Simulation summary

an O vacancy in amorphous In-Ga-Zn oxide (In:Ga:Zn = 4:2:3), mean over samples, Fermi level at the conduction band minimum, against ½O2 / HSE06 (remark: a learned potential made the glass; not checked against measurements) / defect formation energy at the lowest-energy site, q = +2 1.84 eV / defect formation energy at the lowest-energy site, q = 0 2.40 eV
O vacancy in a-InGaZnO₄ (quench rate 270 K/ps), 168-atom sample no. 7, Fermi level at the conduction band minimum, against ½O2 / HSE06 (relaxed in HSE06) (remark: a learned potential made the glass; not checked against measurements; corrected for the glass's own relaxation) / defect formation energy at the lowest-energy site, q = +2 2.02 eV
a-In-Ga-Zn-O (In:Ga:Zn = 1:4:1) containing an H_i defect, 174-atom sample no. 6, Fermi level at the conduction band minimum, against ½H2 / HISS (remark: a learned potential made the glass; not checked against measurements) / defect formation energy at the lowest-energy site, q = +1 -0.32 eV / defect formation energy at the lowest-energy site (q = -1, only the hydride counted for q = -1) -0.34 eV
an O vacancy in amorphous In-Ga-Zn oxide (In:Ga:Zn = 10:1:1), 177-atom sample no. 2, Fermi level at the conduction band minimum, against ½O2 / HISS (remark: a learned potential made the glass; not checked against measurements) / defect formation energy at the lowest-energy site, q = +2 2.05 eV / defect formation energy at the lowest-energy site, q = 0 2.90 eV
a-In-Ga-Zn-O (In:Ga:Zn = 2:1:1) containing an H_i defect, 171-atom sample no. 8, Fermi level at the conduction band minimum, against ½H2 / DD-PBE0 (remark: a learned potential made the glass; not checked against measurements) / defect formation energy at the lowest-energy site, q = +1 -1.10 eV / defect formation energy at the lowest-energy site (q = -1, only the hydride counted for q = -1) 0.51 eV
interstitial H in amorphous In-Ga oxide (In:Ga = 1:5), 180-atom sample no. 2, Fermi level at the conduction band minimum, against ½H2 / HSE06 (relaxed in HSE06) (remark: a learned potential made the glass; not checked against measurements) / defect formation energy at the lowest-energy site, q = +1 -0.45 eV / defect formation energy at the lowest-energy site (q = -1, only the hydride counted for q = -1) 0.35 eV
oxygen vacancy in amorphous In–Zn–O (In:Zn = 1:1), 162-atom sample no. 5, Fermi level at the conduction band minimum, against ½O2 / HSE06 (remark: a learned potential made the glass; not checked against measurements) / defect formation energy at the lowest-energy site, q = 0 2.53 eV
interstitial H in amorphous In-Ga-Zn oxide (In:Ga:Zn = 2:2:1), 168-atom sample no. 5, Fermi level at the conduction band minimum, against ½H2 / HSE06 (relaxed in HSE06) (remark: a learned potential made the glass; not checked against measurements; includes a lasting rearrangement of the glass) / formation energy of a hydroxyl with two nearby trapped electrons at the most stable site in charge state -1 0.07 eV
a-In-Ga-Zn-O (In:Ga:Zn = 1:3:6) containing an H_i defect, 154-atom sample no. 5, Fermi level at the conduction band minimum, against ½H2 / HSE06 (relaxed in HSE06) (remark: a learned potential made the glass; not checked against measurements) / defect formation energy at the lowest-energy site, q = +1 -0.82 eV / defect formation energy at the lowest-energy site (q = -1, only the hydride counted for q = -1) 0.51 eV
an O vacancy in amorphous In-Ga-Zn oxide (In:Ga:Zn = 1:3:2), 168-atom sample no. 7, Fermi level at the conduction band minimum, against ½O2 / HISS (remark: a learned potential made the glass; not checked against measurements) / defect formation energy at the lowest-energy site, q = +2 4.32 eV / defect formation energy at the lowest-energy site, q = 0 2.74 eV
hydrogen interstitial defect in a-In-Ga-O, In/Ga = 1/2, 180-atom sample no. 4, Fermi level at the conduction band minimum, against ½H2 / DD-PBE0 (remark: a learned potential made the glass; not checked against measurements) / defect formation energy at the lowest-energy site, q = +1 -0.67 eV / defect formation energy at the lowest-energy site (q = -1, only the hydride counted for q = -1) 0.07 eV
oxygen vacancy in amorphous In–Ga–O (In:Ga = 2:1), 180-atom sample no. 6, Fermi level at the conduction band minimum, against ½O2 / HSE06 (relaxed in HSE06) (remark: a learned potential made the glass; not checked against measurements; corrected for the glass's own relaxation) / defect formation energy at the lowest-energy site, q = +2 1.45 eV
oxygen vacancy in amorphous In–Ga–O (In:Ga = 3:1), 180-atom sample no. 4, Fermi level at the conduction band minimum, against ½O2 / HISS (remark: a learned potential made the glass; not checked against measurements) / defect formation energy at the lowest-energy site, q = +2 2.56 eV / defect formation energy at the lowest-energy site, q = 0 2.56 eV
an O vacancy in amorphous In-Ga-Zn oxide (In:Ga:Zn = 1:1:2), 162-atom sample no. 5, Fermi level at the conduction band minimum, against ½O2 / HISS (remark: a learned potential made the glass; not checked against measurements) / defect formation energy at the lowest-energy site, q = +2 3.81 eV / defect formation energy at the lowest-energy site, q = 0 3.07 eV
a-In-Ga-Zn-O (In:Ga:Zn = 4:1:1) containing an H_i defect, 174-atom sample no. 3, Fermi level at the conduction band minimum, against ½H2 / HSE06 (relaxed in HSE06) (remark: a learned potential made the glass; not checked against measurements) / defect formation energy at the lowest-energy site, q = +1 -1.13 eV / defect formation energy at the lowest-energy site (q = -1, only the hydride counted for q = -1) 0.60 eV / formation energy of a hydroxyl with two nearby trapped electrons at the most stable site in charge state -1 0.27 eV
oxygen vacancy in 5:1:6 amorphous In-Ga-Zn oxide (In:Ga:Zn cation ratio), 162-atom sample no. 2, Fermi level at the conduction band minimum, against ½O2 / DD-PBE0 (remark: a learned potential made the glass; not checked against measurements) / defect formation energy at the lowest-energy site, q = 0 2.20 eV
a-In-Ga-Zn-O (In:Ga:Zn = 2:1:3) containing an H_i defect, 162-atom sample no. 7, Fermi level at the conduction band minimum, against ½H2 / r2SCAN (remark: a learned potential made the glass; not checked against measurements) / defect formation energy at the lowest-energy site, q = +1 -1.20 eV / defect formation energy at the lowest-energy site (q = -1, only the hydride counted for q = -1) 0.78 eV
hydrogen interstitial defect in a-Ga-Zn-O, Ga/Zn = 1/1, 162-atom sample no. 1, Fermi level at the conduction band minimum, against ½H2 / DD-PBE0 (remark: a learned potential made the glass; not checked against measurements; includes a lasting rearrangement of the glass) / formation energy of a hydroxyl with two nearby trapped electrons at the most stable site in charge state -1 -0.48 eV
a-In-Ga-Zn-O (In:Ga:Zn = 2:1:2) containing an H_i defect, 161-atom sample no. 4, Fermi level at the conduction band minimum, against ½H2 / HISS (remark: a learned potential made the glass; not checked against measurements) / defect formation energy at the lowest-energy site (q = -1, only the hydride counted for q = -1) 0.49 eV
interstitial H in amorphous In-Zn oxide (In:Zn = 5:1), 174-atom sample no. 3, Fermi level at the conduction band minimum, against ½H2 / HISS (remark: a learned potential made the glass; not checked against measurements; includes a lasting rearrangement of the glass) / formation energy of a hydroxyl with two nearby trapped electrons at the most stable site in charge state -1 -1.12 eV
an O vacancy in amorphous In2O3, 180-atom sample no. 2, Fermi level at the conduction band minimum, against ½O2 / DD-PBE0 (remark: a learned potential made the glass; not checked against measurements) / defect formation energy at the lowest-energy site, q = +2 1.59 eV / defect formation energy at the lowest-energy site, q = 0 2.24 eV
a-In-Ga-Zn-O (In:Ga:Zn = 5:1:3) containing an H_i defect, 168-atom sample no. 4, Fermi level at the conduction band minimum, against ½H2 / HSE06 (relaxed in HSE06) (remark: a learned potential made the glass; not checked against measurements) / defect formation energy at the lowest-energy site, q = +1 -1.30 eV / defect formation energy at the lowest-energy site (q = -1, only the hydride counted for q = -1) 0.95 eV
oxygen vacancy in amorphous Ga–Zn–O (Ga:Zn = 2:1), 168-atom sample no. 6, Fermi level at the conduction band minimum, against ½O2 / HSE06 (remark: a learned potential made the glass; not checked against measurements; corrected for the glass's own relaxation) / defect formation energy at the lowest-energy site, q = 0 2.55 eV
hydrogen interstitial defect in a-In-Zn-O, In/Zn = 1/5, 150-atom sample no. 2, Fermi level at the conduction band minimum, against ½H2 / HSE06 (relaxed in HSE06) (remark: a learned potential made the glass; not checked against measurements) / defect formation energy at the lowest-energy site, q = +1 -1.27 eV / defect formation energy at the lowest-energy site (q = -1, only the hydride counted for q = -1) 1.16 eV / formation energy of a hydroxyl with two nearby trapped electrons at the most stable site in charge state -1 1.09 eV